Simulation summary

compound & space group & case & functional & remark & result \\
\hline
alpha-quartz SiO2 & - & +0.5% strain applied along the [0001] axis & DFT (LDA) & - & energy relative to the unstrained cell 0.001 meV/atom; uniaxial stress, positive in tension 0.497 GPa \\
MnTe2 & P63/mmc & - & PBEsol+DMFT & not the ground state & largest lasting moment of a d shell in the paramagnet 3.359 μB; largest instantaneous moment of a d shell 3.547 μB \\